Computed values

- GaAl7P2As6 [Pm]: r²SCAN cell volume per atom 22.2 Å^3/atom
- TaNbV2Se6 [R3]: HSE near-Fermi-level density of states (DOS, window half-width ≈ 0.2 eV) 0.221 states/eV per atom, spin polarization near the Fermi level -98.81 %, maximum atom-resolved spin moment 2.283 μB